Calculated properties

Tl3CuNb2Se12 (P21/c), at the r2SCAN+rVV10 geometry | G0W0@HSE06 | calculated lowest direct bandgap: 1.89 eV
antifluorite K2IrBr6 | r2SCAN meta-GGA | magnetic Curie temperature: 143 K | magnetic transition temperature from mean-field theory (MFT): 191 K | Curie–Weiss θ: 191 K
MgNiPt6 (P4/mmm) | r2SCAN meta-GGA | η_Q(Ni): 0.18
Tb3Al2 (P42/mnm) | r2SCAN meta-GGA | V_zz(Al): 1.35 ×10²¹ V/m² | η_Q(Al): 0.70 | magnitude of the Al quadrupole coupling constant: 4.78 MHz | maximum aluminum nuclear quadrupole resonance (NQR) frequency: 1.33 MHz
K2OsO2Br4 (I4/mmm) | r²SCAN+rVV10 | magnitude of the Os quadrupole coupling constant: 1586 MHz | maximum osmium nuclear quadrupole resonance (NQR) frequency: 793 MHz
Ba2TiSnO6 (Fm-3m), iron at the tin position | r²SCAN with HSE06 band edges (remark: further charges may be stable) | ZPL of the conduction-band-to-defect transition (initial charge state 0): 2.90 eV | lattice relaxation energy for electron capture by the 0 charge state: 1.30 eV | mean energy of the phonons coupled to electron capture by a center of charge 0: 65 meV | lower bound on the Huang–Rhys factor S for electron capture in charge state 0: 20.0 | classical energy barrier to non-radiative electron capture by the defect in charge state 0: 0.50 eV | PL peak position for radiative electron capture by the 0 charge state: 1.61 eV
CaSn5Te6 (C2/m), temp. 300 K | r²SCAN+rVV10 | lattice thermal conductivity κ_L: 1.0 W/mK | isotopically pure κ_ph: 1.0 W/mK | lattice thermal conductivity of a polycrystal with 100 nm grains: 0.98 W/mK | phonon thermal diffusivity: 0.81 mm²/s | heat-capacity-weighted anharmonic linewidth-to-frequency ratio in percent: 6.6
SrBiFeTiO6 (R3) | r²SCAN+U | one-dimensional rms displacement of Sr atoms at 298 K: 0.085 angstrom | one-dimensional rms displacement of Bi atoms at 298 K: 0.082 angstrom | one-dimensional rms displacement of Fe atoms at 298 K: 0.069 angstrom | one-dimensional rms displacement of Ti atoms at 298 K: 0.065 angstrom | one-dimensional rms displacement of O atoms at 298 K: 0.087 angstrom
BaPtIn4 (Cmcm) | r2SCAN meta-GGA | V_zz(Pt): 2.91 ×10²¹ V/m² | η_Q(Pt): 0.01
MgP2 (P43212), conduction electrons | HSE06 with spin–orbit coupling | thermoelectric power (TEP) at 300 K with doping of 1e+18 per cubic centimetre: -527 μV/K | thermoelectric power (TEP) at 300 K with doping of 1e+19 per cubic centimetre: -329 μV/K | thermoelectric power (TEP) at 300 K with doping of 1e+20 per cubic centimetre: -141 μV/K | thermoelectric power (TEP) at 300 K with doping of 1e+21 per cubic centimetre: -37 μV/K
Mo2SeS3 (P3m1) | HSE06 with spin–orbit coupling | Seebeck tensor component S_cc at 600 K without doping: 964 μV/K | Seebeck tensor component S_cc at 900 K without doping: 338 μV/K
L-Mg2NF | r2SCAN meta-GGA | polaron mass for holes: 5.5 m_e